DFT results

Bi3As5 (R3m, No. 160), pressurized to 1 GPa by PBE+D3 (remark: doubtful) -> DOS within ~0.2 eV of E_F 0.076 states/eV per atom